DFT results

At the r²SCAN with HSE06 band edges level, N on Se's site in chalcopyrite CuInSe2 in I-42d shows a transition level ε(0/-) measured from the VBM of 0.05 eV and a transition level ε(0/-) measured down from the CBM of 0.70 eV. According to r²SCAN with HSE06 band edges, a vacant La site in hexagonal La2O3 (in the growth limit that most favours this defect) (remark: further charges may be stable) has an E_form at the VBM (q = +3) of 2.52 eV, an E_form at the VBM (q = +2) of 2.96 eV, an E_form at the VBM (q = +1) of 3.81 eV, an E_form at the VBM (q = 0) of 4.97 eV, an E_form at the VBM (q = -1) of 6.03 eV and an E_form at the VBM (q = -3) of 8.76 eV.